Relaxed structures from a DFT study of these cases:
- tricarbonyl(cycloheptatriene)molybdenum adsorbed on a full inhibitor layer of 3-hexyne (bound by hexyne → C6H9* + ½ H2; 2.8 per nm²) on bare TiN(100)
- the reaction Mo(cht)(CO)3 → Mo(cht)(CO)2* + CO* (Mo(cht)(CO)3 = tricarbonyl(cycloheptatriene)molybdenum) at a full inhibitor layer of 3-hexyne (bound by hexyne → C6H9* + ½ H2; 2.8 per nm²) on bare TiN(100)
- the reaction Mo(cht)(CO)3 → C10H7MoO3* + H* (by C-H scission, on the surface's metal atoms; Mo(cht)(CO)3 = tricarbonyl(cycloheptatriene)molybdenum) at a full inhibitor layer of 3-hexyne (bound by hexyne → C6H9* + ½ H2; 2.8 per nm²) on bare TiN(100)
- tricarbonyl(cycloheptatriene)molybdenum adsorbed on a full inhibitor layer of 3-hexyne (bound by hexyne → C6H9* + ½ H2; 2.8 per nm²), less one molecule per cell, on bare TiN(100)
- the reaction Mo(cht)(CO)3 → C10H7MoO3* + H* (by C-H scission, on the surface's metal atoms; Mo(cht)(CO)3 = tricarbonyl(cycloheptatriene)molybdenum) at a full inhibitor layer of 3-hexyne (bound by hexyne → C6H9* + ½ H2; 2.8 per nm²), less one molecule per cell, on bare TiN(100)

They can include metastable forms and reference structures, such as a clean host or a free molecule. Learned potentials proposed many of the starting structures, and made any amorphous part.

A slab (C40H53MoN80O3Ti80), relaxed in r2SCAN+rVV10 with the first 80 atoms held:
257
Lattice="13.3585 0 0 0 13.3585 0 0 0 30" pbc="T T F"
N 0 0 6
N 6.679 0 6
Ti 4.676 0.668 6
Ti 11.355 0.668 6
N 2.672 1.336 6
N 9.351 1.336 6
Ti 0.668 2.004 6
Ti 7.347 2.004 6
N 5.343 2.672 6
N 12.023 2.672 6
Ti 3.34 3.34 6
Ti 10.019 3.34 6
N 1.336 4.008 6
N 8.015 4.008 6
Ti 6.011 4.676 6
Ti 12.691 4.676 6
N 4.008 5.343 6
N 10.687 5.343 6
Ti 2.004 6.011 6
Ti 8.683 6.011 6
N 0 6.679 6
N 6.679 6.679 6
Ti 4.676 7.347 6
Ti 11.355 7.347 6
N 2.672 8.015 6
N 9.351 8.015 6
Ti 0.668 8.683 6
Ti 7.347 8.683 6
N 5.343 9.351 6
N 12.023 9.351 6
Ti 3.34 10.019 6
Ti 10.019 10.019 6
N 1.336 10.687 6
N 8.015 10.687 6
Ti 6.011 11.355 6
Ti 12.691 11.355 6
N 4.008 12.023 6
N 10.687 12.023 6
Ti 2.004 12.691 6
Ti 8.683 12.691 6
Ti 0 0 8.112
Ti 6.679 0 8.112
N 4.676 0.668 8.112
N 11.355 0.668 8.112
Ti 2.672 1.336 8.112
Ti 9.351 1.336 8.112
N 0.668 2.004 8.112
N 7.347 2.004 8.112
Ti 5.343 2.672 8.112
Ti 12.023 2.672 8.112
N 3.34 3.34 8.112
N 10.019 3.34 8.112
Ti 1.336 4.008 8.112
Ti 8.015 4.008 8.112
N 6.011 4.676 8.112
N 12.691 4.676 8.112
Ti 4.008 5.343 8.112
Ti 10.687 5.343 8.112
N 2.004 6.011 8.112
N 8.683 6.011 8.112
Ti 0 6.679 8.112
Ti 6.679 6.679 8.112
N 4.676 7.347 8.112
N 11.355 7.347 8.112
Ti 2.672 8.015 8.112
Ti 9.351 8.015 8.112
N 0.668 8.683 8.112
N 7.347 8.683 8.112
Ti 5.343 9.351 8.112
Ti 12.023 9.351 8.112
N 3.34 10.019 8.112
N 10.019 10.019 8.112
Ti 1.336 10.687 8.112
Ti 8.015 10.687 8.112
N 6.011 11.355 8.112
N 12.691 11.355 8.112
Ti 4.008 12.023 8.112
Ti 10.687 12.023 8.112
N 2.004 12.691 8.112
N 8.683 12.691 8.112
Ti 4.704 0.653 10.217
N 2.671 1.333 10.241
Ti 0.632 1.978 10.242
Ti 7.357 1.984 10.21
N 5.346 2.675 10.231
Ti 10.055 3.336 10.241
Ti 3.342 3.358 10.214
N 1.334 4.006 10.241
N 8.019 4.008 10.233
Ti 5.99 4.708 10.213
Ti 12.67 4.664 10.211
N 4.004 5.348 10.244
N 10.682 5.343 10.249
Ti 2.035 6.028 10.235
Ti 8.687 6.017 10.24
N 0.006 6.682 10.232
Ti 11.349 7.331 10.228
N 2.67 8.017 10.248
N 9.343 8.019 10.245
Ti 0.673 8.718 10.218
Ti 7.315 8.677 10.242
N 12.017 9.355 10.244
Ti 3.357 9.997 10.231
Ti 10.009 10.031 10.242
N 8.018 10.679 10.25
Ti 6.039 11.351 10.237
N 4.008 12.019 10.238
Ti 1.964 12.673 10.241
Ti 8.665 12.696 10.247
N 6.681 13.356 10.247
N 13.347 13.357 10.234
Ti 11.368 0.669 10.294
N 9.361 1.336 10.263
N 12.028 2.663 10.274
N 6.679 6.68 10.257
Ti 4.679 7.349 10.255
N 5.341 9.352 10.258
N 1.343 10.691 10.262
Ti 12.7 11.378 10.282
N 10.684 12.03 10.265
Ti 2.677 1.345 12.216
Ti 5.345 2.667 12.212
Ti 1.34 4.012 12.228
Ti 8.012 4.027 12.207
Ti 13.353 6.675 12.22
Ti 9.353 8.001 12.241
Ti 4.022 12.034 12.228
Ti 9.338 1.351 12.348
N 0.703 2.019 12.342
N 7.338 2.046 12.272
N 3.334 3.319 12.346
N 10.003 3.34 12.334
N 6.027 4.648 12.291
N 12.711 4.705 12.272
Ti 2.645 8.002 12.344
N 0.65 8.677 12.277
N 7.343 8.655 12.321
Ti 12.036 9.349 12.296
N 3.373 10.017 12.279
N 10.01 10 12.324
Ti 7.974 10.673 12.345
N 6.004 11.381 12.323
Ti 10.65 12.015 12.323
N 2.049 12.694 12.321
N 8.669 12.687 12.34
Ti 6.679 0.004 12.43
N 4.668 0.677 12.36
N 11.322 0.695 12.387
Ti 12.07 2.7 12.43
Ti 3.998 5.316 12.383
Ti 10.697 5.319 12.374
N 1.992 6 12.365
N 8.679 6.005 12.376
Ti 6.642 6.662 12.381
N 11.355 7.337 12.351
N 4.657 7.363 12.361
Ti 1.372 10.697 12.411
N 12.679 11.308 12.356
Ti 0.011 13.334 12.421
Ti 5.32 9.354 12.467
O 12.178 9.221 14.501
O 10.483 11.957 14.476
C 0.007 12.965 14.454
C 6.73 0.38 14.633
C 4.149 5.072 14.633
H 0.143 7.261 14.584
C 2.038 10.676 14.616
H 8.957 2.732 14.689
C 12.558 3.142 14.712
H 3.159 7.675 14.736
C 2.141 8.072 14.719
H 9.91 9.343 14.686
C 5.521 9.585 14.732
C 7.837 0.993 14.844
C 11.66 4.025 14.8
H 9.721 4.683 14.806
C 10.747 5.038 14.757
C 5.177 5.789 14.8
C 6.399 6.393 14.792
H 8.483 8.29 14.801
C 2.032 9.422 14.808
C 6.695 10.097 14.781
C 8.005 10.379 14.809
H 2.413 12.772 14.784
C 8.987 1.67 14.934
H 3.8 11.703 14.92
H 7.57 4.58 14.975
H 6.424 7.461 15.005
H 8.316 11.4 15.01
H 4.653 0.549 15.052
H 1.379 6.099 15.097
H 10.625 7.195 15.093
C 8.932 9.229 15.143
H 11.034 1.022 15.245
H 2.224 4.322 15.199
H 8.48 6.086 15.214
C 1.06 7.135 15.178
C 2.749 11.835 15.235
H 0.981 2.18 15.39
H 3.548 3.222 15.406
C 7.531 5.593 15.398
C 3.268 4.277 15.531
C 12.268 9.853 15.492
C 10.944 11.66 15.516
C 5.582 0.369 15.605
C 10.998 6.294 15.579
O 13.304 12.599 15.572
C 10.134 1.247 15.817
C 13.341 2.437 15.767
H 12.06 6.434 15.76
H 12.869 1.485 16.007
H 4.644 8.122 16.009
C 4.852 9.196 16.035
H 5.487 12.71 16.004
H 3.871 9.66 16.1
H 0.745 7.317 16.214
H 9.087 9.12 16.224
H 5.803 2.392 16.348
H 9.862 0.364 16.393
H 10.384 2.052 16.513
H 7.419 5.469 16.482
H 10.508 6.212 16.556
C 5.71 1.376 16.743
C 2.73 11.99 16.752
H 0.51 4.244 16.861
Mo 12.106 11.124 16.913
C 3.386 4.678 16.999
H 3.377 12.819 17.05
C 0.077 3.259 17.051
H 3.049 5.707 17.142
H 1.722 12.207 17.1
H 6.603 1.178 17.341
H 4.43 4.622 17.316
H 6.617 8.98 17.282
C 5.662 9.513 17.287
H 3.079 11.09 17.258
H 4.842 1.349 17.407
H 5.882 10.582 17.355
H 12.439 3.415 17.47
H 2.795 4.026 17.643
H 0.692 2.753 17.8
H 10.991 8.659 18.23
H 5.116 9.219 18.187
H 13.339 8.689 18.34
H 9.514 10.499 18.274
H 10.051 12.781 18.424
C 11.44 9.617 18.465
C 10.553 10.723 18.484
C 12.861 9.625 18.611
H 12.153 0.403 18.717
H 1.397 10.497 18.712
C 10.87 12.108 18.658
C 0.338 10.703 18.802
C 12.113 12.682 18.824
H 0.816 12.701 19.317
C 13.327 12.023 19.432
H 13.182 11.898 20.516

A slab (C40H53MoN80O3Ti80), relaxed in r2SCAN+rVV10 with the first 80 atoms held:
257
Lattice="13.3585 0 0 0 13.3585 0 0 0 30" pbc="T T F"
N 0 0 6
N 6.679 0 6
Ti 4.676 0.668 6
Ti 11.355 0.668 6
N 2.672 1.336 6
N 9.351 1.336 6
Ti 0.668 2.004 6
Ti 7.347 2.004 6
N 5.343 2.672 6
N 12.023 2.672 6
Ti 3.34 3.34 6
Ti 10.019 3.34 6
N 1.336 4.008 6
N 8.015 4.008 6
Ti 6.011 4.676 6
Ti 12.691 4.676 6
N 4.008 5.343 6
N 10.687 5.343 6
Ti 2.004 6.011 6
Ti 8.683 6.011 6
N 0 6.679 6
N 6.679 6.679 6
Ti 4.676 7.347 6
Ti 11.355 7.347 6
N 2.672 8.015 6
N 9.351 8.015 6
Ti 0.668 8.683 6
Ti 7.347 8.683 6
N 5.343 9.351 6
N 12.023 9.351 6
Ti 3.34 10.019 6
Ti 10.019 10.019 6
N 1.336 10.687 6
N 8.015 10.687 6
Ti 6.011 11.355 6
Ti 12.691 11.355 6
N 4.008 12.023 6
N 10.687 12.023 6
Ti 2.004 12.691 6
Ti 8.683 12.691 6
Ti 0 0 8.112
Ti 6.679 0 8.112
N 4.676 0.668 8.112
N 11.355 0.668 8.112
Ti 2.672 1.336 8.112
Ti 9.351 1.336 8.112
N 0.668 2.004 8.112
N 7.347 2.004 8.112
Ti 5.343 2.672 8.112
Ti 12.023 2.672 8.112
N 3.34 3.34 8.112
N 10.019 3.34 8.112
Ti 1.336 4.008 8.112
Ti 8.015 4.008 8.112
N 6.011 4.676 8.112
N 12.691 4.676 8.112
Ti 4.008 5.343 8.112
Ti 10.687 5.343 8.112
N 2.004 6.011 8.112
N 8.683 6.011 8.112
Ti 0 6.679 8.112
Ti 6.679 6.679 8.112
N 4.676 7.347 8.112
N 11.355 7.347 8.112
Ti 2.672 8.015 8.112
Ti 9.351 8.015 8.112
N 0.668 8.683 8.112
N 7.347 8.683 8.112
Ti 5.343 9.351 8.112
Ti 12.023 9.351 8.112
N 3.34 10.019 8.112
N 10.019 10.019 8.112
Ti 1.336 10.687 8.112
Ti 8.015 10.687 8.112
N 6.011 11.355 8.112
N 12.691 11.355 8.112
Ti 4.008 12.023 8.112
Ti 10.687 12.023 8.112
N 2.004 12.691 8.112
N 8.683 12.691 8.112
Ti 4.701 0.656 10.215
N 2.673 1.333 10.239
Ti 0.64 1.979 10.238
Ti 7.36 1.984 10.213
N 5.347 2.675 10.235
Ti 10.045 3.339 10.243
Ti 3.346 3.364 10.219
N 1.334 4.01 10.235
N 8.016 4.008 10.235
Ti 5.986 4.707 10.224
Ti 12.667 4.677 10.201
N 10.682 5.341 10.249
Ti 2.044 6.026 10.236
Ti 8.693 6.015 10.24
N 0.01 6.685 10.228
Ti 11.347 7.329 10.226
N 2.671 8.017 10.248
N 9.344 8.02 10.241
Ti 0.673 8.718 10.22
Ti 7.315 8.678 10.241
N 12.019 9.354 10.244
Ti 3.354 9.998 10.235
Ti 10.013 10.033 10.246
N 8.02 10.68 10.248
Ti 6.037 11.351 10.232
N 4.005 12.02 10.242
Ti 1.966 12.671 10.24
N 6.681 13.355 10.244
N 13.347 13.356 10.217
Ti 11.357 0.658 10.297
N 9.358 1.336 10.272
N 12.024 2.664 10.264
N 4.007 5.35 10.255
N 6.682 6.68 10.253
Ti 4.678 7.346 10.262
N 5.339 9.351 10.258
N 1.342 10.69 10.257
Ti 12.702 11.371 10.27
N 10.685 12.025 10.276
Ti 8.67 12.696 10.254
Ti 2.679 1.342 12.215
Ti 5.345 2.671 12.218
Ti 1.339 4.008 12.221
Ti 8.023 4.025 12.213
Ti 13.356 6.672 12.215
Ti 9.356 8.003 12.241
Ti 4.011 12.028 12.229
Ti 13.353 0.005 12.349
N 4.665 0.677 12.348
N 0.693 2.028 12.319
N 7.33 2.039 12.28
Ti 12.05 2.705 12.335
N 10.005 3.339 12.341
N 6.028 4.65 12.307
N 12.709 4.703 12.253
Ti 2.655 8.015 12.335
N 0.654 8.673 12.274
N 7.343 8.661 12.306
Ti 12.036 9.342 12.297
N 3.364 10.024 12.3
N 10.018 10.001 12.33
Ti 7.988 10.677 12.339
N 6.001 11.378 12.311
Ti 10.671 12.008 12.346
N 11.315 0.69 12.386
Ti 9.326 1.335 12.374
N 3.336 3.324 12.372
Ti 3.991 5.311 12.447
Ti 10.701 5.335 12.429
N 1.997 5.999 12.351
N 8.69 6.005 12.368
Ti 6.638 6.669 12.351
N 11.355 7.331 12.351
N 4.662 7.37 12.362
Ti 1.358 10.699 12.418
N 12.693 11.323 12.357
N 2.032 12.698 12.368
N 8.678 12.682 12.366
Ti 6.673 13.353 12.408
Ti 5.328 9.369 12.463
C 13.069 0.156 14.416
H 8.552 8.232 14.492
O 12.154 9.105 14.468
C 6.603 0.206 14.628
H 0.089 7.26 14.597
C 1.747 10.548 14.646
O 10.753 11.836 14.602
H 8.63 2.706 14.715
C 10.911 4.883 14.693
C 4.285 5.295 14.696
C 5.55 9.636 14.721
H 1.19 1.856 14.849
C 11.983 3.967 14.823
H 9.959 4.362 14.81
H 1.297 5.972 14.785
C 5.378 5.953 14.794
H 3.145 7.581 14.826
C 2.124 7.96 14.761
C 1.932 9.291 14.808
H 9.971 9.271 14.765
C 6.747 10.093 14.768
C 8.071 10.307 14.778
H 4.513 0.312 14.93
C 7.649 0.897 14.869
C 8.771 1.645 14.934
C 13.033 3.331 14.856
H 1.754 3.486 14.942
H 8.687 5.935 14.913
C 6.607 6.485 14.852
H 7.565 4.569 15.026
H 6.687 7.553 15.043
C 8.941 9.099 15.043
H 8.456 11.303 14.979
C 1.027 6.981 15.091
H 1.809 12.623 15.181
C 0.965 2.82 15.311
C 7.74 5.61 15.323
H 10.463 6.921 15.368
O 12.797 0.293 15.524
H 5.262 12.22 15.545
C 5.395 13.306 15.473
H 10.843 1.739 15.554
C 12.214 9.537 15.564
C 11.173 11.479 15.642
C 1.969 11.646 15.642
C 11.026 6.044 15.692
H 3.607 3.637 15.812
H 12.062 6.356 15.801
C 9.886 1.366 15.913
C 3.624 4.728 15.929
H 3.026 11.628 15.938
H 2.578 5.033 15.986
H 4.604 8.219 15.984
C 4.841 9.287 16.01
H 3.87 9.784 16.046
H 9.979 0.3 16.11
H 8.915 8.788 16.093
H 0.791 6.955 16.163
H 7.819 5.615 16.417
H 10.663 5.759 16.688
H 0.1 11.839 16.652
H 5.525 1.659 16.799
C 1.066 2.712 16.833
C 5.437 0.572 16.864
H 9.684 1.867 16.867
C 1.141 11.528 16.923
H 2.049 2.337 17.129
H 0.3 2.034 17.211
H 5.352 4.732 17.241
C 4.317 5.079 17.242
Mo 11.957 10.578 17.152
H 0.915 3.688 17.298
H 6.567 9.013 17.295
C 5.636 9.588 17.276
H 1.223 10.52 17.328
H 5.902 10.647 17.335
H 6.298 0.204 17.427
H 4.532 0.335 17.432
H 4.331 6.161 17.395
H 9.015 10.37 17.748
H 1.446 12.248 17.686
H 10.113 8.276 17.757
H 3.802 4.62 18.09
C 10.646 9.092 18.231
H 5.063 9.328 18.169
C 9.986 10.348 18.23
H 9.899 12.462 18.341
H 12.318 7.802 18.392
C 11.96 8.78 18.699
C 10.491 11.612 18.666
C 11.735 11.89 19.2
C 12.883 9.632 19.262
H 11.996 12.939 19.274
H 0.53 9.239 19.37
C 12.59 10.924 19.986
H 0.183 11.412 20.204
H 12.126 10.713 20.961

A slab (C40H53MoN80O3Ti80), relaxed in r2SCAN+rVV10 with the first 80 atoms held:
257
Lattice="13.3585 0 0 0 13.3585 0 0 0 30" pbc="T T F"
N 0 0 6
N 6.679 0 6
Ti 4.676 0.668 6
Ti 11.355 0.668 6
N 2.672 1.336 6
N 9.351 1.336 6
Ti 0.668 2.004 6
Ti 7.347 2.004 6
N 5.343 2.672 6
N 12.023 2.672 6
Ti 3.34 3.34 6
Ti 10.019 3.34 6
N 1.336 4.008 6
N 8.015 4.008 6
Ti 6.011 4.676 6
Ti 12.691 4.676 6
N 4.008 5.343 6
N 10.687 5.343 6
Ti 2.004 6.011 6
Ti 8.683 6.011 6
N 0 6.679 6
N 6.679 6.679 6
Ti 4.676 7.347 6
Ti 11.355 7.347 6
N 2.672 8.015 6
N 9.351 8.015 6
Ti 0.668 8.683 6
Ti 7.347 8.683 6
N 5.343 9.351 6
N 12.023 9.351 6
Ti 3.34 10.019 6
Ti 10.019 10.019 6
N 1.336 10.687 6
N 8.015 10.687 6
Ti 6.011 11.355 6
Ti 12.691 11.355 6
N 4.008 12.023 6
N 10.687 12.023 6
Ti 2.004 12.691 6
Ti 8.683 12.691 6
Ti 0 0 8.112
Ti 6.679 0 8.112
N 4.676 0.668 8.112
N 11.355 0.668 8.112
Ti 2.672 1.336 8.112
Ti 9.351 1.336 8.112
N 0.668 2.004 8.112
N 7.347 2.004 8.112
Ti 5.343 2.672 8.112
Ti 12.023 2.672 8.112
N 3.34 3.34 8.112
N 10.019 3.34 8.112
Ti 1.336 4.008 8.112
Ti 8.015 4.008 8.112
N 6.011 4.676 8.112
N 12.691 4.676 8.112
Ti 4.008 5.343 8.112
Ti 10.687 5.343 8.112
N 2.004 6.011 8.112
N 8.683 6.011 8.112
Ti 0 6.679 8.112
Ti 6.679 6.679 8.112
N 4.676 7.347 8.112
N 11.355 7.347 8.112
Ti 2.672 8.015 8.112
Ti 9.351 8.015 8.112
N 0.668 8.683 8.112
N 7.347 8.683 8.112
Ti 5.343 9.351 8.112
Ti 12.023 9.351 8.112
N 3.34 10.019 8.112
N 10.019 10.019 8.112
Ti 1.336 10.687 8.112
Ti 8.015 10.687 8.112
N 6.011 11.355 8.112
N 12.691 11.355 8.112
Ti 4.008 12.023 8.112
Ti 10.687 12.023 8.112
N 2.004 12.691 8.112
N 8.683 12.691 8.112
Ti 4.703 0.658 10.218
Ti 11.335 0.694 10.245
N 2.674 1.334 10.233
Ti 0.648 2.01 10.214
Ti 7.371 1.984 10.225
N 5.352 2.676 10.236
Ti 10.044 3.333 10.238
Ti 3.346 3.36 10.215
N 1.333 4.019 10.237
N 8.017 4.009 10.241
Ti 5.991 4.708 10.218
Ti 12.66 4.668 10.221
N 4.004 5.353 10.246
Ti 2.034 6.033 10.242
N 0.006 6.682 10.244
Ti 11.359 7.355 10.243
Ti 0.659 8.719 10.225
Ti 7.318 8.676 10.245
N 12.016 9.349 10.227
Ti 3.347 9.994 10.243
Ti 10.017 10.01 10.239
N 1.346 10.69 10.248
Ti 6.03 11.346 10.243
Ti 12.7 11.326 10.227
N 4.012 12.016 10.244
N 10.685 12.026 10.249
Ti 1.995 12.664 10.219
Ti 8.658 12.693 10.235
N 6.678 13.355 10.245
N 13.349 13.354 10.242
N 9.353 1.332 10.255
N 12.027 2.669 10.252
N 10.683 5.346 10.261
Ti 8.696 6.016 10.251
N 6.683 6.679 10.261
Ti 4.683 7.355 10.256
N 2.667 8.018 10.259
N 9.345 8.014 10.251
N 5.341 9.353 10.259
N 8.02 10.677 10.251
Ti 0.003 0.001 12.227
Ti 2.675 1.337 12.208
Ti 5.343 2.672 12.221
Ti 1.339 4.009 12.22
Ti 8.019 4.019 12.225
Ti 13.352 6.685 12.243
Ti 4.012 12.024 12.235
Ti 10.688 12.027 12.237
N 0.693 1.997 12.328
N 7.338 2.034 12.307
N 9.998 3.322 12.332
N 6.023 4.65 12.298
N 12.717 4.697 12.298
N 1.997 6.006 12.349
Ti 9.357 8 12.26
N 0.639 8.688 12.274
N 7.353 8.656 12.315
N 3.364 10.027 12.317
N 10.022 10.019 12.325
Ti 8 10.678 12.347
N 6.006 11.38 12.321
N 8.691 12.669 12.33
Ti 6.673 0.009 12.391
N 4.661 0.679 12.352
N 11.363 0.662 12.384
Ti 9.327 1.325 12.384
Ti 12.045 2.675 12.376
N 3.333 3.324 12.353
Ti 3.996 5.331 12.386
Ti 10.708 5.311 12.408
N 8.685 6 12.385
Ti 6.642 6.659 12.389
N 11.354 7.336 12.372
N 4.661 7.373 12.361
Ti 2.655 8.035 12.365
Ti 12.021 9.366 12.415
Ti 1.338 10.709 12.406
N 12.691 11.373 12.368
N 2.009 12.709 12.356
Ti 5.34 9.364 12.479
H 11.999 9.364 14.174
C 4.067 5.208 14.643
H 1.032 6.198 14.629
C 1.611 10.672 14.638
C 6.63 0.208 14.654
C 12.481 2.844 14.674
C 10.796 4.855 14.747
H 13.338 7.657 14.689
C 2.077 8.099 14.733
H 8.749 8.248 14.677
C 5.635 9.593 14.703
C 7.789 0.682 14.821
C 9.092 1.102 14.789
C 11.651 3.771 14.808
H 9.754 4.541 14.804
C 5.161 5.816 14.818
C 6.415 6.355 14.799
C 1.876 9.442 14.796
H 10.122 9.388 14.815
C 6.834 10.044 14.772
C 8.147 10.315 14.797
H 10.126 12.546 14.84
H 2.142 4.311 14.925
H 7.536 4.499 14.915
H 9.264 2.158 15.009
H 6.49 7.419 15.026
H 3.068 7.712 14.963
H 8.457 11.335 15.016
H 4.563 0.36 15.061
H 13.105 0.856 15.063
H 1.016 2.033 15.107
C 0.907 7.199 15.053
C 9.098 9.188 15.136
H 1.89 12.73 15.063
H 11.139 0.584 15.216
H 3.925 2.562 15.249
H 8.494 5.975 15.171
H 10.836 7.003 15.161
C 10.147 0.161 15.348
C 13.328 1.876 15.402
C 7.535 5.504 15.363
H 5.263 12.158 15.408
C 3.053 4.529 15.5
C 1.454 11.845 15.544
C 5.448 13.236 15.496
C 11.11 6.056 15.633
H 0.38 12.063 15.626
H 12.176 6.096 15.85
H 3.899 9.783 15.926
H 4.628 8.21 15.958
C 4.865 9.279 15.964
H 11.6 10.932 16.019
C 3.61 3.223 16.062
H 0.778 7.061 16.134
H 9.111 8.99 16.213
H 2.742 5.187 16.32
H 12.051 8.693 16.272
H 7.442 5.361 16.445
H 9.985 13.314 16.413
H 10.58 5.992 16.589
H 2.864 2.696 16.663
H 4.483 3.417 16.686
C 13.193 1.961 16.92
H 3.143 11.555 16.869
C 2.059 11.661 16.933
C 5.602 0.273 16.962
H 5.796 1.343 17.049
C 12.031 10.656 16.976
C 12.303 9.308 17.128
H 12.158 1.79 17.223
H 0.121 2.955 17.269
H 6.529 9.059 17.341
C 5.593 9.618 17.258
H 5.846 10.679 17.307
H 0.471 1.222 17.412
H 1.661 10.766 17.416
H 6.44 13.1 17.414
H 4.698 0.04 17.529
H 1.842 12.519 17.573
H 11.808 12.686 17.624
C 12.183 11.72 17.939
H 4.975 9.373 18.125
O 8.33 11.506 18.066
H 12.82 7.536 18.209
C 12.802 8.616 18.288
C 9.28 10.938 18.401
O 9.027 7.481 18.538
C 9.739 8.378 18.701
Mo 10.89 9.954 18.929
C 12.644 11.635 19.25
C 13.137 9.152 19.533
H 12.603 12.557 19.82
C 13.116 10.501 19.963
H 0.06 8.43 20.291
C 10.185 10.05 20.79
H 13.348 10.666 21.007
O 9.759 10.105 21.855
